[RPBE on r²SCAN geometries] monolayer of MoS2, one impact of a neutral 25 eV Ne atom, incident along the normal, aimed at a point 0.1 Å from the highest Mo atom, on a line that passes 1.77 Å from S at the top and 1.80 Å from S at the top, slab at 0 K, at the moment of the greatest force on the projectile (remark: not checked against measurements; one trajectory, not a mean): potential energy V (zero for the slab at rest with the projectile far away) = 19.49 eV